WTiO₄ (space group P2₁/c), uniaxial strain ε = -1% along [100] | PBE | length of lattice vector a: 5.550 Å | lattice constant b: 4.833 Å | length of lattice vector c: 5.610 Å | calculated density: 7.361 g/cm³ | mean NN distance: 1.987 Å | min. Ti–1NN distance: 2.011 Å